formula & space group & theory & result \\
\hline
NGO (NdGaO$_3$) & Pnma & Meep, on r2SCAN with the gap of HSE06 & wire-grid polarizer extinction ratio at 193 nm 5.8 dB; WGP transmittance at 193 nm 62 % \\
YAlCO & P6$_3$mc & an independent-particle absorption spectrum (r2SCAN, shifted to HSE06's gap) & calculated absorption onset relative to the band gap 0.92 eV; double refraction for 589 nm light 0.287; refractive index at 589 nm 2.68 \\